DFT results

DD-RSH-CAM gives As on S's site in P2S7 (P21/c) (site 4e at 0.4 0.74 0.66) a transition level ε(+/0) measured from the VBM of 1.20 eV, a transition level ε(+/0) measured down from the CBM of 2.50 eV, a transition level ε(0/-) measured from the VBM of 2.44 eV and a transition level ε(0/-) measured down from the CBM of 1.26 eV.
DD-RSH-CAM gives a vacant Cu site (VCu) in CuHg2AlTe4 (Pmn21) a transition level ε(0/-) measured from the VBM of 0.03 eV and a transition level ε(0/-) measured down from the CBM of 1.28 eV.
r2SCAN with HSE06 band edges predicts that Li at the Zn position (LiZn) in schafarzikite-type ZnSb2O4 (remark: further charges may be stable) has a transition level ε(0/-) measured from the VBM of 0.71 eV and a transition level ε(0/-) measured down from the CBM of 2.92 eV.
hybrid DFT (HSE06) predicts that a P-on-Al antisite defect (PAl) in ordered Ga0.5Al0.5P (R3m) has a transition level ε(2+/+) measured from the VBM of 1.26 eV, a transition level ε(2+/+) measured down from the CBM of 1.01 eV, a transition level ε(+/0) measured from the VBM of 1.39 eV, a transition level ε(+/0) measured down from the CBM of 0.87 eV, a transition level ε(0/-) measured from the VBM of 2.19 eV and a transition level ε(0/-) measured down from the CBM of 0.07 eV.
r2SCAN+rVV10 with HSE06 band edges predicts that Sn at the As position (SnAs) in CaAs (P-62m) (site 4h at 1/3 2/3 0.22) (remark: further charges may be stable) has a transition level ε(+/0) measured from the VBM of 0.11 eV and a transition level ε(+/0) measured down from the CBM of 0.28 eV.
hybrid DFT (HSE06) gives a vacant Ti site (VTi) in Ba2TiO4 (P21/c) a transition level ε(4+/3+) measured from the VBM of 0.44 eV, a transition level ε(4+/3+) measured down from the CBM of 5.32 eV, a transition level ε(3+/2+) measured from the VBM of 0.68 eV, a transition level ε(3+/2+) measured down from the CBM of 5.09 eV, a transition level ε(2+/+) measured from the VBM of 1.61 eV and a transition level ε(2+/+) measured down from the CBM of 4.16 eV.
r2SCAN with HSE06 band edges gives a vacant Rb site (VRb) in RbNaZn2P2 (P-3m1) a transition level ε(0/-) measured from the VBM of 0.04 eV and a transition level ε(0/-) measured down from the CBM of 1.57 eV.
r2SCAN with HSE06 band edges predicts that a vacant Mg site (VMg) in Mg2HgCdS4 (I-42m) (remark: further charges may be stable) has a transition level ε(-/2-) measured from the VBM of 1.46 eV and a transition level ε(-/2-) measured down from the CBM of 1.13 eV.
DD-RSH-CAM predicts that the O self-interstitial (O(i)) in Dy2OS2 (P21/c) (remark: 4f levels left out) has a transition level ε(2+/0) measured from the VBM of 0.83 eV, a transition level ε(2+/0) measured down from the CBM of 3.13 eV, a transition level ε(0/2-) measured from the VBM of 2.07 eV and a transition level ε(0/2-) measured down from the CBM of 1.88 eV.
hybrid DFT (HSE06) gives a vacant Zr site (VZr) in ZrGeO4 (I41/a) (remark: further charges may be stable) a transition level ε(3+/2+) measured from the VBM of 1.04 eV, a transition level ε(3+/2+) measured down from the CBM of 4.74 eV, a transition level ε(2+/+) measured from the VBM of 1.21 eV, a transition level ε(2+/+) measured down from the CBM of 4.56 eV, a transition level ε(+/0) measured from the VBM of 1.35 eV and a transition level ε(+/0) measured down from the CBM of 4.43 eV.
r2SCAN with HSE06 band edges predicts that Mg at the In position (MgIn) in In3PO4 (P63) has a transition level ε(+/0) measured from the VBM of 0.68 eV, a transition level ε(+/0) measured down from the CBM of 0.50 eV, a transition level ε(0/-) measured from the VBM of 0.82 eV and a transition level ε(0/-) measured down from the CBM of 0.37 eV.
DFT (r2SCAN) gives Ge on Si's site next to S on O's site in alpha-quartz SiO2 (P3221) (remark: Ge_Si–S_O(+3) may not be converged; the host may rearrange around Ge_Si–S_O(+3)) a transition level ε(3+/+) measured from the VBM of -0.48 eV.
r2SCAN with HSE06 band edges gives Al on C's site in Be2C (Fm-3m) (remark: further charges may be stable) a transition level ε(3+/2+) measured from the VBM of 0.07 eV, a transition level ε(3+/2+) measured down from the CBM of 1.84 eV, a transition level ε(2+/+) measured from the VBM of 0.49 eV, a transition level ε(2+/+) measured down from the CBM of 1.42 eV, a transition level ε(+/0) measured from the VBM of 0.97 eV and a transition level ε(+/0) measured down from the CBM of 0.94 eV.
PBE0 gives a complex of Mg at the Si position and Ti at the Si position (MgSi–TiSi) in beta-Si3N4 a transition level ε(0/-) measured from the VBM of 1.45 eV and a transition level ε(-/2-) measured from the VBM of 1.71 eV.
hybrid DFT (HSE06) gives a vacant vanadium site (Va(V)) in α-Zn2V2O7 (remark: further charges may be stable) a transition level ε(2-/3-) measured from the VBM of 3.28 eV, a transition level ε(2-/3-) measured down from the CBM of 0.76 eV, a transition level ε(3-/5-) measured from the VBM of 3.76 eV and a transition level ε(3-/5-) measured down from the CBM of 0.27 eV.
r2SCAN+rVV10 with HSE06 band edges predicts that Ni at the Sn position (NiSn) in Janus SnSeS has a transition level ε(2+/0) measured from the VBM of 0.19 eV, a transition level ε(2+/0) measured down from the CBM of 1.44 eV, a transition level ε(0/-) measured from the VBM of 1.26 eV and a transition level ε(0/-) measured down from the CBM of 0.36 eV.